Calculated properties

| Formula | Space group | Case | Functional | net spin magnetization summed over all Au sites [electrons] | net spin magnetization summed over all C sites [electrons] |
|---|---|---|---|---|---|
| cubic C | Fd-3m, No. 227 | Au_C, spin-3/2 center with charge 0 and near-T_d symmetry | DD-PBE0 on HSE06 geometries | 0.64 | 2.36 |